DFT results

lithium thallium zinc selenide (LiTlZnSe2) (space group P3m1, #156) by G0W0@r2SCAN (with r2SCAN's spin-orbit coupling added) → calculated minimum direct band gap (G0W0+SOC) 1.92 eV, calculated direct QP gap minus fundamental QP gap (G_0W_0, SOC included) 0.04 eV
magnesium zinc arsenide (Mg2ZnAs2) (space group P3m1, #156) by G0W0@r2SCAN (with r2SCAN's spin-orbit coupling added) → calculated minimum direct band gap (G0W0+SOC) 1.57 eV, calculated direct QP gap minus fundamental QP gap (G_0W_0, SOC included) 0.23 eV